Computed values

Q: What does GAM give for CuCrSnSe₄ [Imma]?
A: The net magnetic moment is 0.43 μB/atom.

Q: What does DFT-r2SCAN give for In₄AlPAs₄ [I4̄m2]?
A: The volume is 26.7 Å³/atom.